DFT results

* YRu2GeSi (space group I4mm, tetragonal), (001) biaxial strain, ε = +3%: PET-OMat-S (machine-learned potential) energy relative to the unstrained cell 23.03 meV/atom, mean in-plane stress, positive in tension 7.091 GPa
* V3Mo5 (space group P4/mmm, tetragonal): OFR2 density of states within about 0.2 eV of the Fermi level 0.576 states/eV per atom